First-principles data

crystal & symmetry & method & r2SCAN resistivity of a square wire of width 8 nm at 300 K [uOhm cm] \\
\hline
hexagonal Ca$_{3}$Mg$_{3}$Pd$_{2}$Pt & P-62m & r²SCAN & 23.4 \\
Ca2NiRhH6 & Fm-3m & r²SCAN & 5.9 \\
LaRh3B & Pm-3m & r²SCAN & 45.2 \\
hexagonal ThS (thorium monosulfide) & P6$_{3}$/mmc & r²SCAN & 25.3 \\
tetragonal In$_{4}$K & I4/mmm & r²SCAN & 35.9 \\
SrPd3H2 & R-3m & r²SCAN & 27.9 \\
orthorhombic ILa$_{2}$Ni$_{2}$ & Ama2 & r²SCAN & 112.0 \\
Sc3HgO & Pm-3m & r²SCAN & 39.6 \\
trigonal In$_{2}$Mg$_{3}$N & P-3m1 & r²SCAN & 25.7 \\
DyIr3B2 & P6/mmm & r²SCAN & 36.2 \\
tetragonal HLiPd & P4/mmm & r²SCAN & 25.9 \\
TaH & Cccm & r²SCAN & 20.8 \\